DFT results

HfS2 in space group P-3m1 doped to 1.7×10²¹ cm⁻³ with V on the Hf sublattice (11.1% of sites) (non-SOC calculation, bulk layered phase, ordered array of charge-neutral dopants, undoped lattice constants from r2SCAN+rVV10) was studied in HSE06 on r²SCAN+rVV10 geometries (remark: not checked against measurements), where its band velocity relative to the undoped band's (corrected for the array's band folding, conduction band, at the level that one electron per dopant would reach) equals 0.84, its spectral weight kept by the unfolded band (conduction band, at the level that one electron per dopant would reach) equals 63 %, its share of the band on V (conduction band, at the level that one electron per dopant would reach) equals 33 % and its share of the band on the replaced atom before doping (conduction band, at the level that one electron per dopant would reach) equals 8.3 %.